First-principles data

| Compound | Symmetry | Method | Colour CIELAB (L*) | Colour CIELAB (a*) | Colour CIELAB (b*) | Colour CIELAB (C*) |
|---|---|---|---|---|---|---|
| CuYbSb | P6₃/mmc | r2SCAN | 78 | -4 | 1 | 4 |
| La3CoC4 | C2/m | r2SCAN | 73 | 0.00 | 8 | 8 |
| WTa₁₁ | Cmmm | r2SCAN | 70 | 6 | -3 | 7 |
| HfCu2Zn | Fm-3m | r2SCAN | 74 | 10 | 18 | 21 |
| BaMgZnBi2 | P3m1 | r2SCAN+rVV10 | 72 | 2 | -4 | 4 |
| HfCoNiGa | F-43m | r2SCAN | 79 | -3 | 19 | 19 |
| PdPt3Ag2 | P-3m1 | r2SCAN | 85 | 2 | 6 | 6 |
| ThSiH | Cmcm | r2SCAN | 74 | 2 | 5 | 5 |
| Hg₂ZrMg | P4/mmm | r2SCAN | 78 | -2 | -3 | 3 |
| ZnCu₂La₈ | C2/m | r2SCAN | 86 | -1 | 2 | 3 |
| Zn₅Ag₇Sc | Imm2 | r2SCAN | 86 | 1 | 10 | 10 |
| Al₂Zr₉Sc | P4/mmm | r2SCAN | 81 | 1 | 4 | 4 |